* KBa2BiO5 (potassium barium bismuth oxide) in Immm, No. 71, (010) face, 12.9 Å thin film: MACE-MPA-0 (machine-learned potential) γ_surf 0.6 J m-2
* (110)-oriented elpasolite Rb2NaNiF6 surface, 11.8 Å thin film: r2SCAN meta-GGA (remark: doubtful: the reference from which the result counts may be unsound) γ_surf 0.2 J m-2
* (110)-oriented intermetallic HfPd2Ag surface in P4/mmm, No. 123, 12.0 Å thin film: PET-OMat-S (machine-learned potential) γ_surf 1.3 J m-2
* (110)-oriented intermetallic Pt3Ag5 surface in P4/mmm, No. 123, 9.9 Å thin film: EAM (force field) γ_surf 1.4 J m-2
* V3W5 in P4/mmm, (110) surface, 6.5 Å film: GGA-PBEsol γ_surf 3.5 J m-2
* (110)-oriented ordered W0.5Mo0.5GeSi surface in P4/mmm, No. 123, 9.2 Å thin film: HSE06 hybrid DFT (remark: doubtful: it includes the strain energy of another functional's geometry) γ_surf 2.3 J m-2
* Ni3Si in Pm-3m, (311) surface, 5.2 Å film: GGA-PBEsol γ_surf 2.6 J m-2
* SrPtAs (strontium platinum arsenide) in P-6m2, No. 187, (11-20) face, 8.5 Å thin film: HSE06 hybrid DFT (remark: doubtful: it includes the strain energy of another functional's geometry) γ_surf 1.0 J m-2